DFT results

* Sc2SiSe in R-3m: optB88-vdW electronic DOS in a window of about ±0.2 eV centered on the Fermi energy 0.227 states/eV per atom, ⟨vF⟩ 4.967 10⁵ m/s
* Ti5Ge2Si3 in P2/m, at 4.5 GPa: LAK (remark: doubtful) electronic DOS in a window of about ±0.2 eV centered on the Fermi energy 0.458 states/eV per atom
* ScFeCo in Imma: vdW-DF-C09 electronic DOS in a window of about ±0.2 eV centered on the Fermi energy 0.922 states/eV per atom, spin polarisation in the vicinity of the Fermi level -35.18 %, maximum local spin moment 2.026 μ_B
* CrPt6Cu in Fm-3m: DFT (LDA) electronic DOS in a window of about ±0.2 eV centered on the Fermi energy 1.122 states/eV per atom, spin polarisation in the vicinity of the Fermi level 21.76 %, maximum local spin moment 2.105 μ_B
* A15 V3Sn in Pm-3n: WC electronic DOS in a window of about ±0.2 eV centered on the Fermi energy 1.622 states/eV per atom
* CrTi2NbN4 in R3m: DFT-r2SCAN electronic DOS in a window of about ±0.2 eV centered on the Fermi energy 0.392 states/eV per atom, spin polarisation in the vicinity of the Fermi level 4.09 %, maximum local spin moment 2.666 μ_B
* Ni2AgCu5 in Pmm2, -2% uniaxial strain along [100]: r²SCAN+rVV10 electronic DOS in a window of about ±0.2 eV centered on the Fermi energy 0.483 states/eV per atom
* Ba2IrNiZn6 in R-3m, -1% uniaxial strain along [1-100]: DFT-r2SCAN electronic DOS in a window of about ±0.2 eV centered on the Fermi energy 0.286 states/eV per atom, strain energy per atom 0.317 meV/atom, stress along the uniaxial loading direction (positive for tension) -0.429 GPa
* Pd5Al3 in Cmmm: SCAN+rVV10 electronic DOS in a window of about ±0.2 eV centered on the Fermi energy 0.331 states/eV per atom
* Lu4SbSe3 in I4/mmm: r²SCAN+SOC electronic DOS in a window of about ±0.2 eV centered on the Fermi energy 0.423 states/eV per atom
* Ca2MgNi4Sn3 in P-4m2: WC electronic DOS in a window of about ±0.2 eV centered on the Fermi energy 0.645 states/eV per atom
* K2NiF4-type Sr2VO4, +1.5% biaxial strain in the (001) plane, other dimensions held: DFT-r2SCAN electronic DOS in a window of about ±0.2 eV centered on the Fermi energy 0.354 states/eV per atom, spin polarisation in the vicinity of the Fermi level 99.38 %, maximum local spin moment 1.004 μ_B, strain energy per atom 5.608 meV/atom, half-trace of the in-plane stress tensor (compression negative) 4.510 GPa